Simulation summary

SrAu2 (Fd-3m); MS-PBEl; N(E) within ~0.2 eV of EF: 0.633 states/eV per atom
BaCaCu2P2 (P-3m1); r2SCAN+D3(BJ); N(E) within ~0.2 eV of EF: 0.151 states/eV per atom